First-principles data

compound  case  method  remark  closest bonding distance of adsorbate N to surface Ge [Å]
N adatom on OH/H-terminated Ge(100)-(2×1) (one of each per dimer, all OH on the same side of the row)  at an adsorbate coverage of 0.78 per square nanometre  r2SCAN+rVV10  the gap nearly closes, so it's sensitive to the cell and method; at best metastable, as a reacted form is lower in r2SCAN+rVV10; a bond of the surface opens  1.80